Computed values

PET-OMAD-S (machine-learned potential) gives LiBiTe$_{2}$ [R$\bar{3}$m, rhombohedral] a VRH shear modulus G of 17.27 GPa, a Hill-averaged Young's modulus of 43.64 GPa, a C$_{11}$ of 59.90 GPa, a C$_{12}$ of 19.85 GPa, a C$_{13}$ of 20.72 GPa and a C$_{33}$ of 39.36 GPa.